Simulation summary

pristine CoSi2(111) slab with Si-Co-Si trilayer termination after Br adsorption at 0.9 per nm², lateral cell area of 1.10 nm²
functional: r2SCAN+rVV10
average Bader charge, before surface modification, on surface Co atoms that receive 1 added Br: -1.03 e
mean net atomic charge (Bader) after modification, surface Co with 1 added Br neighbours: -0.73 e
avg. Co-Si back bond length, surface before modification, intact bonds, surface Co with 1 added Br: 2.287 Å
mean d(Co–Si) of intact back bonds, post-modification, surface Co with 1 added Br: 2.336 Å

NbCl5 adsorbed on the Si-terminated NbSi2(10-12) surface pre-covered by 7.8 Cl nm⁻², simulation cell of 1.53 nm² in the surface plane
functional: rev-vdW-DF2
remark: the surface itself rearranges; the layer has a lower arrangement that the search missed
net Bader charge of the adsorbate: -0.01 e
adsorption-induced work function change: -0.09 eV
top harmonic vibrational frequency of the adsorbed species: 427 1/cm